First-principles data

[transition-state theory on RPBE//r2SCAN+rVV10] clean (110) InP, reaction AsH3(g) → AsH2* + H* (dissociative adsorption; AsH2 goes to the In atom and H to the P atom) at two top atoms that face each other across a trough (bare In and bare P), cell area 1.47 nm² (remark: r2SCAN+rVV10 missed its lab check on barriers): log10 of the reaction rate per free site (s⁻¹) from the gas phase at 1 Torr and 400 °C = 0.8, log10 of the reaction rate per free site (s⁻¹) from the gas phase at 1 Torr and 550 °C = 1.2, log10 of the reaction rate per free site (s⁻¹) from the gas phase at 1 Torr and 700 °C = 1.5
[transition-state theory on r2SCAN+rVV10] Mn adatom on Ir(100) (remark: this method missed its lab check on barriers): adatom hop rate per path along the easy diffusion direction at 25 °C = 0.52 s⁻¹, adatom hop rate per path along the easy diffusion direction at 100 °C = 200 s⁻¹, adatom hop rate per path along the easy diffusion direction at 250 °C = 170000 s⁻¹, adatom hop rate per path along the easy diffusion direction at 400 °C = 7.4e+06 s⁻¹